## Ru(0001), with a quarter layer of O in hcp hollows (2×2), Cl atom (bonded to B, and to 2 Ru of the surface) of intact adsorbed BCl3, coverage 0.99 per nm²
r2SCAN+rVV10 results
remark: at best metastable, as a reacted form is lower
bond length Cl-B: 1.99 Å
shortest bond length Cl-Ru (to the surface): 2.52 Å
longest bond length Cl-Ru (to the surface): 2.66 Å
height above the adsorbate-free surface's top heavy atom: 1.1 Å

## (0001) surface of α-quartz (SiO2) with 9.7 geminal silanol groups per nm², Cl atom (bonded to B; one of 3 alike) of intact adsorbed BCl3, surface coverage 0.70 nm⁻²
r2SCAN+rVV10 results
bond length Cl-B: 1.84 Å
height above the adsorbate-free surface's top heavy atom: 1.8 Å

## clean NiSi(010) slab (Miller indices referred to the Pnma cell with b shortest), Cl atom (in BCl2; bonded to B) of reacted BCl3 (split into BCl2 (on Ni and Si) and Cl (on Si)), surface coverage 0.89 nm⁻²
r2SCAN+rVV10 results
remark: the thin slab distorts; the surface is metastable, as it has a lower form; other products may be lower
bond length Cl-B: 1.81 Å
height above the adsorbate-free surface's top heavy atom: 2.8 Å

## bare α-Al2O3(0001), Cl atom (bonded to B) of intact adsorbed BCl3, coverage 0.73 per nm²
r2SCAN+rVV10 results
remark: at best metastable, as a reacted form is lower; a bond of the surface opens
bond length Cl-B: 1.92 Å
height above the adsorbate-free surface's top heavy atom: 2.4 Å

## clean amorphous InGaZnO4, Cl atom (bonded to B, and to Ga of the surface) of intact adsorbed BCl3, surface coverage 0.86 nm⁻²
r2SCAN+rVV10 results
remark: one small patch, and a learned potential made the glass; partly dissociated, with a bond stretched by over 18%; at best metastable, as a reacted form is lower
bond length Cl-B: 2.07 Å
bond length Cl-Ga (to the surface): 2.38 Å
height above the adsorbate-free surface's top heavy atom: -0.1 Å

## clean Al(111), Cl atom (bonded to B, and to Al of the surface; one of 2 alike) of intact adsorbed BCl3, surface coverage 0.91 nm⁻²
r2SCAN+rVV10 results
bond length Cl-B: 1.95 Å
bond length Cl-Al (to the surface): 2.47 Å
height above the adsorbate-free surface's top heavy atom: 2.6 Å

## amorphous Si3N4 with areal densities of 4.3 × 10¹⁴ NH2/cm² and 4.3 × 10¹⁴ NH/cm², Cl atom (bonded to B; one of 3 alike) of intact adsorbed BCl3, surface coverage 0.86 nm⁻²
r2SCAN+rVV10 results
remark: one small patch, and a learned potential made the glass; the surface is metastable, as it has a lower form
bond length Cl-B: 1.88 Å
height above the adsorbate-free surface's top heavy atom: 1.0 Å